Calculated properties

Compound; Space group; System; Theory; Seebeck coefficient at 300 K (doping 1e+18 per cm³) [μV/K]; Seebeck coefficient at 300 K (doping 1e+19 per cm³) [μV/K]; Seebeck coefficient at 300 K (doping 1e+20 per cm³) [μV/K]
SnTeSe4; P2/m, monoclinic; conduction electrons; HSE06+SOC; -323; -176; -51